DFT results

At the PET-OMat-S (machine-learned potential) level, Gd2Co2Pb5Si [Amm2] shows an atomic volume of 24.6 Å³ per atom.
According to r2SCAN, a (1 0 0)-oriented surface of Zr4PtCu [I422] (6.6 Å thick) has a mean density of states in a window of roughly ±0.2 eV centred on EF of 1.125 states/eV per atom.
According to r2SCAN, Be_Pd in Pd2In3 [P-3m1] (1 in every 18 substituted) has a mean density of states in a window of roughly ±0.4 eV centred on EF of 0.246 states/eV per atom.
According to HSE06, Hf_Ca in calcium difluoride [Fm-3m] (1 in every 8 substituted) has an a-axis lattice constant of 5.455 Å, an avg. dopant–NN distance (8 neighbors) of 2.347 Å and a ΔV/V (per-atom volumes) of -0.712 %.
According to AM05, V_Mg[0] (next to 12 Mg) in Mg14CuAl [P-6m2] (48-atom supercell) has a mean density of states in a window of roughly ±0.4 eV centred on EF of 0.367 states/eV per atom.
According to MS1, Sr2IrCoSi2 [P-4m2] has a mean density of states in a window of roughly ±0.4 eV centred on EF of 0.492 states/eV per atom.
According to PBEsol, a (0 1 0)-oriented surface of InAl4As3Sb2 [Imm2] (4.2 Å thick) has a γ_surf of 0.56 J/m2.
According to r2SCAN+SOC, a (1 0 1)-oriented surface of CaPt2GaSn [P4/nmm] (7.9 Å thick) (remark: doubtful: it includes the strain energy of another functional's geometry) has a γ_surf of 0.93 J/m2.
According to HSE06, Li3AcAs2 [C2/m] has an atomic volume of 20.3 Å³ per atom.
At the PBEsol level, a (1 0 1)-oriented surface of FeRh5Ga4 [P4/mmm] (11.7 Å thick) shows a work function of 4.23 eV.
According to PBEsol, Hf_In (site 2 of 5) in In5Al2PAs6 [Imm2] (1 in every 10 substituted) (remark: doubtful) has a total spin magnetic moment of the cell of 0.167 μ_B and a maximum local spin moment of 0.060 μ_B.
According to LDA, Ti3Si5C8 [R3m] (remark: doubtful: it includes the strain energy of another functional's geometry) has an E_f of -0.14 eV per atom.
At the HSE06 level, Cd2Zn3Se5 [R3m] shows an a-axis lattice constant of 4.147 Å, a lattice constant c of 51.20 Å, a mass density of 5.330 g/cc, an average nearest-neighbor distance ⟨dNN⟩ of 2.503 Å and a shortest interatomic distance d_min of 2.460 Å.
According to r2SCAN, Be substituting for Sn in L12 Pt3Sn [Pm-3m] (1 in 8) has an a-axis lattice constant of 4.001 Å, an avg. dopant–NN distance (12 neighbors) of 2.759 Å and a ΔV/V (per-atom volumes) of -1.798 %.
According to optB88-vdW, Ta substituting for Y in LaY2In9 [P4/mmm] (1 in 4) (remark: doubtful: it includes the strain energy of another functional's geometry) has an energy of substitution of 3.39 eV.
According to r2SCAN, Ti5Ru4Pd [P4/mmm] has an a-axis lattice constant of 3.083 Å and a lattice constant c of 15.41 Å.